## PdPt6In (P4/mmm)
DFT (r2SCAN) results
NN Pd–Pt separation: 2.79 Å
NN Pt–Pt separation: 2.79 Å
NN Pt–In separation: 2.81 Å

## Pd6GeBi2 (Immm)
DFT (r2SCAN) results
NN Pd–Ge separation: 2.46 Å
NN Pd–Bi separation: 2.75 Å